Simulation summary

Pb3Si3WO12 (space group R3, #146) was studied in PBEsol, where its lowest ω_opt(Γ) (< 0 if imaginary) equals 51.68 cm-1. alpha-Ga2O3 (space group R-3c) (+1.2% uniaxial strain along [11-20]) was studied in PBEsol, where its energy difference ΔE with respect to the unstrained lattice equals 1.029 meV per atom and its uniaxial tensile stress (negative in compression) equals 3.518 GPa.